RPBE//r2SCAN+rVV10 gives the reaction I(g) → I(surface) on clean Al(100) surface after uptake of 12.6 I atoms/nm² (cell area 1.27 nm²) (remark: r2SCAN+rVV10 missed its lab check; a lower structure may exist; a rebuilt layer, which a real surface needn't reach) a mean differential reaction energy over the range from zero to this coverage of -1.74 eV. r2SCAN+rVV10 gives the reaction O(surface) + 2 HF(g) → 2 F(surface) + H2O(g) on rearranged form of fluorinated wurtzite ZnO(10-10), with F, after replacing 3.0 O per nm² by 2 F each (1.34 nm² cell) (remark: not checked against measurements; a rebuilt layer, which a real surface needn't reach) a mean differential reaction energy over the range from zero to this coverage of -1.28 eV and an average ΔE of reaction over the coverage range from 2.2 per nm² to the present coverage of -1.65 eV. RPBE//r2SCAN+rVV10 gives the reaction HF(g) → F(surface) + 1/2 H2(g) on clean Ru(10-10) surface after uptake of 4.4 F atoms/nm² (cell area 0.92 nm²) (remark: r2SCAN+rVV10 missed its lab check; its electronic state is in doubt; r2SCAN+rVV10's magnetism here may be an artefact) a mean differential reaction energy over the range from zero to this coverage of -0.36 eV. r2SCAN+rVV10 gives the reaction 1/2 O2(g) → O(surface) on Ge(110), with one H on each top Ge atom, after adsorbing 8.8 O per nm² (1.36 nm² cell) (remark: this method missed its lab check on metals) a mean differential reaction energy over the range from zero to this coverage of -2.74 eV and an average ΔE of reaction over the coverage range from 4.4 per nm² to the present coverage of -2.71 eV. r2SCAN+rVV10 gives the reaction NH2(surface) + HF(g) → F(surface) + NH3(g) on β-Si3N4(10-10) carrying NH2 at 4.5 per nm² and NH at 4.5 per nm², with 3.0 NH2 per nm² converted to F (cell area 1.32 nm²) (remark: not checked against measurements) a mean differential reaction energy over the range from zero to this coverage of -1.09 eV and an average ΔE of reaction over the coverage range from 1.5 per nm² to the present coverage of -1.03 eV. rev-vdW-DF2//r2SCAN+rVV10 predicts that the reaction HBr(g) → Br(surface) + 1/2 H2(g) on initially bare Rh(100), after adsorbing 0.9 Br per nm² (1.15 nm² cell) (remark: r2SCAN+rVV10 missed its lab check) has a mean differential reaction energy over the range from zero to this coverage of -2.02 eV. r2SCAN+rVV10 gives the reaction O(surface) + 1/2 S2(g) → S(surface) + 1/2 O2(g) on initially bare α-Al2O3(1-102), after replacing 4.1 O per nm² by S (cell area 1.22 nm²) (remark: not checked against measurements) a mean differential reaction energy over the range from zero to this coverage of 2.38 eV. HSE06//r2SCAN+rVV10 predicts that the reaction O(surface) + H2S(g) → S(surface) + H2O(g) on initially bare rutile SnO2(110), after replacing 4.7 O per nm² by S (cell area 1.29 nm²) (remark: not checked against measurements; sensitive to the slab's thickness) has a mean differential reaction energy over the range from zero to this coverage of -0.55 eV and an average ΔE of reaction over the coverage range from 3.1 per nm² to the present coverage of -0.53 eV. HSE06//r2SCAN+rVV10 predicts that the reaction 1/2 O2(g) → O(surface) on O-adsorbed GaAs(110) (θ = 26.6 O/nm², initially adsorbate-free surface) (cell area 1.35 nm²) (remark: r2SCAN+rVV10 missed its lab check on metals; a rebuilt layer, which a real surface needn't reach) has a mean differential reaction energy over the range from zero to this coverage of -2.24 eV and an average ΔE of reaction over the coverage range from 17.7 per nm² to the present coverage of -2.19 eV. RPA@PBEsol//r2SCAN+rVV10 gives the reaction H2S(g) → S(surface) + H2(g) on 4H-SiC(11-20) with 0.9 S per nm² adsorbed onto the initially bare surface (cell area 1.07 nm²) (remark: r2SCAN+rVV10 missed its lab check on metals) a mean differential reaction energy over the range from zero to this coverage of -1.23 eV. r2SCAN+rVV10 predicts that the reaction HF(g) → HF(surface, split or whole) on HF-modified α-MoO3(010) (10.8 molecules/nm² adsorbed on the bare surface) (cell area 1.29 nm²) (remark: not checked against measurements; a rebuilt layer, which a real surface needn't reach; the slab may be too thin) has a mean differential reaction energy over the range from zero to this coverage of -0.58 eV and an average ΔE of reaction over the coverage range from 7.0 per nm² to the present coverage of -0.55 eV. rev-vdW-DF2//r2SCAN+rVV10 predicts that the reaction HBr(g) → HBr(surface, split or whole) on pristine MgO(100) after adsorption of 11.4 HBr/nm² (cell area 1.41 nm²) (remark: not checked against measurements; a rebuilt layer, which a real surface needn't reach) has an average ΔE of reaction over the coverage range from 8.5 per nm² to the present coverage of -0.47 eV. HSE06//r2SCAN+rVV10 predicts that the reaction N(surface) + 3/2 F2(g) → 3 F(surface) + 1/2 N2(g) on F/H-terminated GaN(10-10) (F on every top Ga, H on every top N) in which 6.1 N nm⁻² have each been exchanged for 3 F (cell area 0.99 nm²) (remark: not checked against measurements) has a mean differential reaction energy over the range from zero to this coverage of -9.03 eV. RPBE//r2SCAN+rVV10 predicts that the reaction I(g) → I(surface) on I-adsorbed InP(110) (θ = 8.2 I/nm², initially adsorbate-free surface) (cell area 1.47 nm²) (remark: r2SCAN+rVV10 missed its lab check on metals; a rebuilt layer, which a real surface needn't reach) has a mean differential reaction energy over the range from zero to this coverage of -1.68 eV. rev-vdW-DF2//r2SCAN+rVV10 gives the reaction 1/2 O2(g) → O(surface) on clean Pd(111) surface after uptake of 11.4 O atoms/nm² (cell area 0.79 nm²) (remark: r2SCAN+rVV10 missed its lab check; a rebuilt layer, which a real surface needn't reach; its electronic state is in doubt; r2SCAN+rVV10's magnetism here may be an artefact) a mean differential reaction energy over the range from zero to this coverage of -0.91 eV and an average ΔE of reaction over the coverage range from 7.6 per nm² to the present coverage of -0.60 eV. HSE06//r2SCAN+rVV10 predicts that the reaction O(surface) + 2 HF(g) → 2 F(surface) + H2O(g) on initially bare tetragonal SrTiO3(001), SrO-ended, after replacing 7.4 O per nm² by 2 F each (1.21 nm² cell) (remark: not checked against measurements; a rebuilt layer, which a real surface needn't reach) has a mean differential reaction energy over the range from zero to this coverage of -2.37 eV and an average ΔE of reaction over the coverage range from 5.0 per nm² to the present coverage of -1.93 eV. r2SCAN+rVV10 predicts that the reaction 1/2 Br2(g) → Br(surface) on reconstructed C54 TiSi2(001) slab with 15.3 Br per nm² adsorbed (cell area 1.57 nm²) (remark: not checked against measurements; a lower structure may exist; a rebuilt layer, which a real surface needn't reach; r2SCAN+rVV10's magnetism here may be an artefact) has a mean differential reaction energy over the range from zero to this coverage of -1.62 eV and an average ΔE of reaction over the coverage range from 11.5 per nm² to the present coverage of -0.95 eV. r2SCAN+rVV10 predicts that the reaction 1/2 S2(g) → S(surface) on clean Au(100) surface after uptake of 17.8 S atoms/nm² (cell area 1.34 nm²) (remark: this method missed its lab check; a rebuilt layer, which a real surface needn't reach) has a mean differential reaction energy over the range from zero to this coverage of -0.86 eV and an average ΔE of reaction over the coverage range from 11.9 per nm² to the present coverage of -0.71 eV. RPBE//r2SCAN+rVV10 gives the reaction O(surface) + Cl2(g) → 2 Cl(surface) + 1/2 O2(g) on clean (001) surface of anatase TiO2 with 5.5 O nm⁻² exchanged for Cl at a ratio of 2 Cl per O (cell area 1.28 nm²) (remark: not checked against measurements; a rebuilt layer, which a real surface needn't reach; the starting surface has a lower form) a mean differential reaction energy over the range from zero to this coverage of -0.23 eV. r2SCAN+rVV10 predicts that the reaction 1/2 Cl2(g) → Cl(surface) on clean Co(0001) surface after uptake of 6.3 Cl atoms/nm² (cell area 0.63 nm²) (remark: this method missed its lab check) has a mean differential reaction energy over the range from zero to this coverage of -2.66 eV and an average ΔE of reaction over the coverage range from 4.8 per nm² to the present coverage of -2.64 eV. rev-vdW-DF2//r2SCAN+rVV10 predicts that the reaction OH(surface) + 1/2 Cl2(g) → Cl(surface) + 1/2 O2(g) + 1/2 H2(g) on Si(111), with one OH on each top Si atom, after replacing 5.2 OH per nm² by Cl (1.15 nm² cell) (remark: r2SCAN+rVV10 missed its lab check on metals) has a mean differential reaction energy over the range from zero to this coverage of 1.39 eV. rev-vdW-DF2//r2SCAN+rVV10 gives the reaction 1/2 O2(g) → O(surface) on clean Nb(110) surface after uptake of 6.5 O atoms/nm² (cell area 0.92 nm²) (remark: r2SCAN+rVV10 missed its lab check) a mean differential reaction energy over the range from zero to this coverage of -4.92 eV and an average ΔE of reaction over the coverage range from 4.3 per nm² to the present coverage of -4.82 eV. r2SCAN+rVV10 predicts that the reaction HBr(g) → Br(surface) + 1/2 H2(g) on clean W(110) surface after uptake of 14.2 Br atoms/nm² (cell area 0.85 nm²) (remark: this method missed its lab check; a rebuilt layer, which a real surface needn't reach) has a mean differential reaction energy over the range from zero to this coverage of -1.14 eV. r2SCAN+rVV10 gives the reaction H2O(g) → O(surface) + H2(g) on initially bare NiSi(010), in the setting Pnma, whose b is the shortest axis, after adsorbing 7.1 O per nm² (1.13 nm² cell) (remark: not checked against measurements; a rebuilt layer, which a real surface needn't reach; the starting surface has a lower form) a mean differential reaction energy over the range from zero to this coverage of -1.56 eV. rev-vdW-DF2//r2SCAN+rVV10 gives the reaction 1/2 Cl2(g) → Cl(surface) on initially bare Ir(100), after adsorbing 10.2 Cl per nm² (1.18 nm² cell) (remark: r2SCAN+rVV10 missed its lab check) a mean differential reaction energy over the range from zero to this coverage of -1.70 eV and an average ΔE of reaction over the coverage range from 6.8 per nm² to the present coverage of -1.01 eV. HSE06//r2SCAN+rVV10 gives the reaction O(g) → O(surface) on diamond(111), with one H on each top C atom, after adsorbing 18.3 O per nm² (cell area 0.88 nm²) (remark: r2SCAN+rVV10 missed its lab check on metals) a mean differential reaction energy over the range from zero to this coverage of -4.08 eV. r2SCAN+rVV10 predicts that the reaction OH(surface) + HCl(g) → Cl(surface) + H2O(g) on α-quartz SiO2(10-10) with 7.6 vicinal silanols per nm², after replacing 2.3 OH per nm² by Cl (cell area 1.31 nm²) (remark: not checked against measurements) has a mean differential reaction energy over the range from zero to this coverage of 0.46 eV and an average ΔE of reaction over the coverage range from 0.8 per nm² to the present coverage of 0.43 eV. rev-vdW-DF2//r2SCAN+rVV10 gives the reaction HBr(g) → Br(surface) + 1/2 H2(g) on clean Mo(211) surface after uptake of 12.4 Br atoms/nm² (cell area 0.97 nm²) (remark: r2SCAN+rVV10 missed its lab check; a rebuilt layer, which a real surface needn't reach; r2SCAN+rVV10's magnetism here may be an artefact) a mean differential reaction energy over the range from zero to this coverage of -1.44 eV. rev-vdW-DF2//r2SCAN+rVV10 gives the reaction O(surface) + 1/2 S2(g) → S(surface) + 1/2 O2(g) on initially bare amorphous InGaZnO4, after replacing 7.7 O per nm² by S (1.16 nm² cell) (remark: not checked against measurements; a rebuilt layer, which a real surface needn't reach; one patch of a glass that a learned potential made; the slab may be too thin) a mean differential reaction energy over the range from zero to this coverage of 0.66 eV. rev-vdW-DF2//r2SCAN+rVV10 gives the reaction O(surface) + F2(g) → 2 F(surface) + 1/2 O2(g) on initially bare hexagonal La2O3(0001), after replacing 1.7 O per nm² by 2 F each (1.20 nm² cell) (remark: not checked against measurements) a mean differential reaction energy over the range from zero to this coverage of -5.39 eV. rev-vdW-DF2//r2SCAN+rVV10 gives the reaction 1/2 Br2(g) → Br(surface) on clean Ag(111) surface after uptake of 3.5 Br atoms/nm² (cell area 0.86 nm²) (remark: r2SCAN+rVV10 missed its lab check) a mean differential reaction energy over the range from zero to this coverage of -1.62 eV and an average ΔE of reaction over the coverage range from 1.2 per nm² to the present coverage of -1.64 eV. HSE06//r2SCAN+rVV10 predicts that the reaction 1/2 Br2(g) → Br(surface) on initially bare Si0.5Ge0.5(100), with buckled dimers (p(2×2)), after adsorbing 8.2 Br per nm² (1.23 nm² cell) (remark: r2SCAN+rVV10 missed its lab check on metals; a rebuilt layer, which a real surface needn't reach; one random arrangement of the alloy) has an average ΔE of reaction over the coverage range from 6.5 per nm² to the present coverage of -0.37 eV.